First-principles data

W₂Mo [P3̄m1], +1.5% biaxial strain parallel to (0001), zero out-of-plane strain; EAM (force field); ΔE vs. the undeformed cell: 14.59 meV atom⁻¹; average in-plane stress (tensile positive): 9.501 GPa
HfZr2TiO8 [P-42m], +0.75% uniaxial strain along [001]; SevenNet-l3i5 (machine-learned potential); ΔE vs. the undeformed cell: 0.539 meV atom⁻¹; uniaxial normal stress (compression negative): 2.040 GPa
griceite (LiF), uniaxially strained by +1.6% along [001], zero transverse strain; PBEsol; ΔE vs. the undeformed cell: 0.646 meV atom⁻¹; uniaxial normal stress (compression negative): 1.850 GPa
SnSe₂ [Ibam], under uniaxial strain of +0.5% in the [100] direction; PBE+D3(BJ); ΔE vs. the undeformed cell: 0.015 meV atom⁻¹; uniaxial normal stress (compression negative): 0.046 GPa
TiMoSi₄ [F222], under uniaxial strain of +1.5% in the [001] direction; PET-OMat-S (machine-learned potential); ΔE vs. the undeformed cell: 3.419 meV atom⁻¹; uniaxial normal stress (compression negative): 5.209 GPa
Ba₂ZrTiO₆ [P4/mmm], under uniaxial strain of +3% in the [001] direction; PET-OMat-S+D3(BJ) (machine-learned potential); ΔE vs. the undeformed cell: 5.152 meV atom⁻¹; uniaxial normal stress (compression negative): 3.080 GPa
In₅P₂As₃ [Imm2], -0.75% (010) biaxial strain; PBEsol; ΔE vs. the undeformed cell: 1.337 meV atom⁻¹; average in-plane stress (tensile positive): -0.882 GPa
Ga₄PAs₃ [Amm2], +1.5% (001) biaxial strain; GFN1-xTB (tight binding); ΔE vs. the undeformed cell: 2.771 meV atom⁻¹; average in-plane stress (tensile positive): 1.242 GPa
Sb2Te3 [R-3m], +1.5% uniaxial strain along [11-20]; LDA; ΔE vs. the undeformed cell: 1.199 meV atom⁻¹; uniaxial normal stress (compression negative): 0.818 GPa
CsGaS₂-mC16 [C2/c], -2.4% (001) biaxial strain; RPBE; ΔE vs. the undeformed cell: 2.467 meV atom⁻¹; average in-plane stress (tensile positive): -0.481 GPa
Hf₃Co₂Si₃ [Cmcm], +1% (001) biaxial strain; PET-MAD-S 1.6 (machine-learned potential); ΔE vs. the undeformed cell: 2.961 meV atom⁻¹; average in-plane stress (tensile positive): 3.153 GPa
InGa3Al4N8 [Cm], +0.5% uniaxial strain along [001]; PET-OMAD-S (machine-learned potential); ΔE vs. the undeformed cell: 0.227 meV atom⁻¹; uniaxial normal stress (compression negative): 1.289 GPa
SnSi₃O₈ [P3], +3% biaxial strain parallel to (0001), zero out-of-plane strain; PET-OMAD-S (machine-learned potential); ΔE vs. the undeformed cell: 6.559 meV atom⁻¹; average in-plane stress (tensile positive): 2.728 GPa
Pr₂TiAlO₆ [R3̄], uniaxially strained by +1% along [0001], zero transverse strain; SevenNet-l3i5 (machine-learned potential); ΔE vs. the undeformed cell: 0.923 meV atom⁻¹; uniaxial normal stress (compression negative): 2.514 GPa
SnGe₅N₈ [Pm], +1.2% (001) biaxial strain; PET-OMat-S (machine-learned potential); ΔE vs. the undeformed cell: 3.095 meV atom⁻¹; average in-plane stress (tensile positive): 3.089 GPa
Mo₂SSe₃, two-dimensional crystal, +2.25% equibiaxial in-plane strain; GFN1-xTB (tight binding); ΔE vs. the undeformed cell: 9.611 meV atom⁻¹; mean in-plane 2D stress (positive = tensile): 2.040 N/m
SiO2 [I4/mmm], +1% biaxial strain in the (001) plane; non-SCC DFTB (tight binding); ΔE vs. the undeformed cell: 1.862 meV atom⁻¹; average in-plane stress (tensile positive): 1.796 GPa
Fe₅Co₆Pt [Pmmm], [100], [001] shear strain component = +1.8%; PET-OMat-S (machine-learned potential); ΔE vs. the undeformed cell: 1.491 meV atom⁻¹; shearing stress: 2.251 GPa
TiO₂ [P3₂21], -1.6% (0001) biaxial strain; Buckingham (force field); ΔE vs. the undeformed cell: 1.241 meV atom⁻¹; average in-plane stress (tensile positive): -0.579 GPa
NbW [I4₁/amd], -3% (110) biaxial strain; TPSS (remark: doubtful: it includes the strain energy of another functional's geometry); ΔE vs. the undeformed cell: 28.57 meV atom⁻¹
Sn₂Ge₃SiN₈ [C2], +3.6% (001) biaxial strain; PBE; ΔE vs. the undeformed cell: 31.27 meV atom⁻¹; average in-plane stress (tensile positive): 10.86 GPa
BaCa₃O₄ [C2/m], -2.25% biaxial strain parallel to (010), zero out-of-plane strain; PET-OMat-S (machine-learned potential); ΔE vs. the undeformed cell: 10.59 meV atom⁻¹; average in-plane stress (tensile positive): -5.005 GPa
W₃Re [P2/m], +2% (001) biaxial strain; EAM (force field); ΔE vs. the undeformed cell: 24.07 meV atom⁻¹; average in-plane stress (tensile positive): 12.12 GPa
PtPdSi₄ [R3̄m], [11̄00], [0001] shear strain component = +4.5%; PBE (remark: doubtful); ΔE vs. the undeformed cell: -1.521 meV atom⁻¹